monoclinic KZr<sub>3</sub>O<sub>6</sub> [Cm] by N12 → calculated E<sub>gap</sub> 0.00 eV
Ti3ZrBi2P2 [P-6m2], at 10 GPa by r²SCAN → density of states within about 0.4 eV of the Fermi energy 0.432 states/eV per atom
tetragonal SrMg<sub>2</sub>InGe [I4mm] by WC → density of states within about 0.2 eV of the Fermi energy 0.270 states/eV per atom
cubic Cu<sub>3</sub>Ge [Pm-3m] by r²SCAN → lattice constant a 3.674 angstrom, ρ 8.815 g/cm³, mean nearest-neighbor separation 2.598 angstrom, minimum first-shell coordination distance d<sub>min</sub> of Ge 2.598 angstrom, longest center-to-vertex distance in the Ge coordination polyhedron 2.598 angstrom
hexagonal Mg<sub>3</sub>PN<sub>3</sub> [P6<sub>3</sub>/mmc], at p = 1.5 GPa by SCAN → volume 12.7 Å^3/atom
CrNi5 [P4/mmm] by MACE-MPA-0 (machine-learned potential) → isotropic shear modulus μ (Hill approximation) 94.92 GPa, VRH-averaged elastic modulus E 247.8 GPa, C11 369.6 GPa, C12 92.08 GPa, C13 165.8 GPa, C33 323.2 GPa
trigonal NbTeSe [P-3m1] by rVV10 → enthalpy of formation -0.55 eV per atom
monoclinic C<sub>16</sub>H<sub>24</sub>Cl<sub>4</sub>CuN<sub>2</sub> [C2] by DFT-LDA → highest spin moment of any atom 0.463 μ_B